Calculated properties

[HSE06 (relaxed in HSE06)] self-trapped holes (a peroxide at charge +2) in amorphous In-Ga oxide (In:Ga = 3:1), on atoms within a few Å of an O site at the top of the valence band, originally bonded to In at 2.01 Å, In at 2.09 Å, In at 2.11 Å (remark: a learned potential made the glass; not checked against measurements, and a related check on crystals missed; one site in one model): transition level below conduction band (+2/0) = 1.17 eV, transition level below conduction band (+2/+1) = 0.79 eV, transition level below conduction band (+1/0) = 1.54 eV, transition level above valence band (+2/0) = 1.17 eV, transition level above valence band (+2/+1) = 1.55 eV, transition level above valence band (+1/0) = 0.80 eV